Computed values

We ran rev-vdW-DF2 on the band of the bend of OH bonded to Ga (one mode per cell) at the reacting site after the step H2O(g) → OH* + H* (at two bonded surface atoms (bare Ga and bare N)) on clean GaN(10-10) (lateral cell size 1.3 nm²) (remark: the product may have lower forms) and found that its band position (harmonic approximation) is 875 1/cm. When the band of the C-H stretch of CH2 bonded to C and N (mixed with the symmetric C-H stretch of CH3 bonded to N; antisymmetric C-H stretch of CH2 bonded to C and N; the lower in wavenumber of 2 such; one mode per cell) at the reacting site after the step Ge-H* + Hf(NEtMe)4 → Ge-Hf(NEtMe)3* + HNEtMe on H/Ge(100)-(2×1) at 1 ML coverage (one H on each dimerized Ge) (lateral cell size 1.3 nm²) is calculated with DFT (PBEsol) (remark: the product may have lower forms), the band position (harmonic approximation) is 2878 1/cm.